DFT results

PET-MAD-S 1.6 (machine-learned potential) gives Ti$_2$YLiO$_6$ [R3, rhombohedral] (-0.5% uniaxial strain along [11-20]) a strain energy of 0.107 meV atom⁻¹ and a uniaxial stress (+ tensile, − compressive) of -0.796 GPa.
PET-MAD-S 1.6 (machine-learned potential) predicts that In$_3$Rh$_2$Ru [I4/mmm, tetragonal] (+1.5% biaxial strain in the (001) plane) has a strain energy of 5.715 meV atom⁻¹ and a mean in-plane stress (negative in compression) of 3.721 GPa.
SevenNet-l3i5 (machine-learned potential) predicts that TiUCsTe$_5$ [Pmma, orthorhombic] (+1.6% biaxial strain in the (001) plane) has a strain energy of 1.836 meV atom⁻¹ and a mean in-plane stress (negative in compression) of 0.506 GPa.
MACE-MPA-0 (machine-learned potential) predicts that NiAs-type scandium monotelluride (-2.4% uniaxial strain along [11-20]) has a strain energy of 2.621 meV atom⁻¹ and a uniaxial stress (+ tensile, − compressive) of -1.388 GPa.